Calculated properties

At the GGA-PBEsol level, Sr5Ca2 (C2/m) shows an elastic Debye temperature of 144.2 K.
At the GGA-PBEsol level, a vanadium substitutional on cadmium in stannite CdCu2SiTe4 (1 out of 4) shows a substitution energy of 1.50 eV.
According to SevenNet-0 (machine-learned potential), V_C⁰ in Sc3C (R-3m, no. 166) (supercell size: 36 atoms, chemical potential limit: Sc-rich) has a formation energy of -0.30 eV.
At the r²SCAN+SOC level, the Ga2Mg (0001) surface (P63/mmc, no. 194) (10.2 Å thick film) shows a work function of 4.57 eV.
At the HSE level, the (110) surface of ZrAuZn2 (F-43m) (11.4 Å film) shows a work function of 4.26 eV.
According to HISS, the (010) surface of CuCdAlS3 (Cm) (5.7 Å film) has a calculated band gap of 2.67 eV.
At the optPBE-vdW level, the Cu4PtCo (10-10) surface (P-3m1, no. 164) (4.5 Å thick film) shows a density of states within about 0.2 eV of the Fermi level of 0.770 states/eV per atom, a spin polarisation near the Fermi level of -43.20 % and a largest spin moment on one atom of 1.688 μB.
At the PET-OMat-S (machine-learned potential) level, Ni3Rh2CoZr2 (F222, no. 22) shows a shear modulus (Hill average) of 84.35 GPa, a Young's modulus (Hill average) of 218.5 GPa, a highest zone-centre vibration of the computed cell of 245.5 cm⁻¹, an energy of mixing from Zr2Rh3Ni3 and Zr2Co3Ni3 in the Pmmm structure of 4.170 meV/atom, a Poisson's ratio (Hill average) of 0.295 and a longitudinal speed of sound in a polycrystal of 5.594 km/s.
According to SevenNet-l3i5 (machine-learned potential), AuAgPd2Sb8 (I4/mmm, no. 139) has a volume of 25.5 Å³ per atom.
According to PET-OMAD-S (machine-learned potential), the (10-10) surface of KRhTe2 (P-3m1) (14.1 Å film) has a surface energy of 0.44 J/m².
At the PET-OMAD-S (machine-learned potential) level, a neutral Ag vacancy (site 1 of 5) in Ag5In3 (P3m1) (32-atom cell, Ag-rich) shows a formation energy of 0.68 eV.
According to r²SCAN, the RhLaGe (110) surface (I41md, no. 109) (6.1 Å thick film) has a mean distance to the nearest neighbour of 2.524 Å, a distance between the film's outermost nuclei of 3.477 Å and a shortest distance between two atoms of 2.434 Å.
At the GGA-PBEsol level, the Ag4LaMg5 (101) surface (P4/mmm, no. 123) (9.7 Å thick film) shows a surface energy of 1.05 J/m².
According to HSE, the Zn5Ag4 (100) surface (I4/mmm, no. 139) (16.5 Å thick film) has a calculated band gap of 0.00 eV.
According to rVV10, an atomically thin sheet of BiSbSeTe2 (Cm, no. 8) (1L) has a mean electron effective mass of 0.09 electron masses.
At the TM level, ScLuMgB6 (P-6m2, no. 187) shows a volume of 10.1 Å³ per atom.
According to OFR2, Cr2PbBaO8 (I-4, no. 82) has a calculated band gap of 2.09 eV.
At the GGA-PBEsol level, CdHg2S2Se (Cmc21) shows a bulk modulus of 57 GPa.
According to HSE, Si_C⁰ in GeSiCSn (I212121, no. 24) (supercell of 32 atoms) (remark: doubtful: the result may have an error that comes from the set-up or the analysis) has a mean outward shift of the defect site's first shell of neighbours of 0.317 Å.
According to r²SCAN+SOC, a neutral Ag vacancy in Sr6AgIn (C2/m) (32-atom cell) has a density of states within about 0.4 eV of the Fermi level of 0.953 states/eV per atom.
According to vdW-DF-cx, the (001) surface of Pd3AuSn (C2/c) (4.6 Å film) (remark: doubtful: it includes the strain energy of another functional's geometry) has a surface energy of 1.45 J/m².
According to HSE, a neutral Ta-on-Mo antisite (next to 6 Se) in Ta2Mo2Se5Te3 (P3m1) (36-atom cell) has a density of states within about 0.4 eV of the Fermi level of 0.211 states/eV per atom, a spin polarisation near the Fermi level of -15.21 % and a largest spin moment on one atom of 0.514 μB.
At the r²SCAN0 level, Se_S (next to 1 Ag, 1 Sc and 2 Sn) in SnAgScS4 (Imma, no. 74) (1 out of 16) shows a calculated widest gap near the Fermi level of 1.746 eV and a calculated gap between filled and empty levels of 1.746 eV.
According to GGA-PBEsol, the In2IrBa (11-20) surface (R3m, no. 160) (9.3 Å thick film) has a density of states within about 0.2 eV of the Fermi level of 0.795 states/eV per atom.
According to TM, Co substituting for Al in TiCu2Al (Fm-3m) (1 in 8) (remark: doubtful) has a net spin moment of the cell of 2.033 μB.
At the r²SCAN+D3(BJ)-ATM level, Nb2Ti3C2N3 (I4/mmm, no. 139) shows a density of states within about 0.4 eV of the Fermi level of 0.376 states/eV per atom.
According to GGA-PBEsol, AgPtRh (P4/nmm, no. 129) has an elastic constant C33 of 275.2 GPa, an elastic constant C44 of 86.81 GPa and a Poisson's ratio (Hill average) of 0.320.
At the HSE level, the GaMg2 (10-10) surface (R32, no. 155) (4.6 Å thick film) shows a calculated band gap of 0.00 eV.
According to r²SCAN, V_Pt⁰ in Pt2YGe (P63/mmc, no. 194) (supercell of 32 atoms) has a mean outward shift of the defect site's first shell of neighbours of -0.017 Å and a largest shift of a host atom of 0.132 Å.
According to HSE, Co_Cu in Cu2CaSiS4 (I-42m, no. 121) (1 out of 8) (remark: doubtful) has a calculated widest gap near the Fermi level of 2.058 eV.
At the vdW-DF3-opt1 level, the chalcopyrite SnMgSb2 (110) surface (9.2 Å thick film) shows a calculated smallest direct gap of 0.644 eV.
According to r²SCAN, MnP-type RhSb has a density of states within about 0.2 eV of the Fermi level of 0.384 states/eV per atom.